* reaction Ru(PhEt)(chd)* → Ru(cyclo[CH2CHCHCHCHCH])(PhEt)* + H* on Ru(0001) precovered with 5.0 H per nm², 1.59 nm² cell, PhEt: ethylbenzene, chd: 1,3-cyclohexadiene: rev-vdW-DF2 (remark: this method missed its lab check on clean surfaces' barriers; the search may have missed a lower arrangement of the layer; any barrier to entering the layer is left out) apparent activation barrier, referenced to the gas-phase reactant -0.66 eV